Computed values

When gaseous CHF2O (name: difluoromethoxy radical) is calculated with binary-encounter-Bethe (BEB) theory on G0W0 levels//ωB97X-D3(BJ) (remark: not checked against measurements), the electron-impact TICS at 200 eV is 5.18 Å², the electron-impact TICS at 500 eV is 3.41 Å² and the electron-impact TICS at 1000 eV is 2.17 Å².

When gaseous SnCl2(OH)2 (name: dichlorodihydroxotin) is calculated with binary-encounter-Bethe (BEB) theory on G0W0 levels//ωB97X-D3(BJ) (remark: not checked against measurements), the electron-impact TICS at 200 eV is 10.6 Å², the electron-impact TICS at 500 eV is 6.26 Å² and the electron-impact TICS at 1000 eV is 3.80 Å².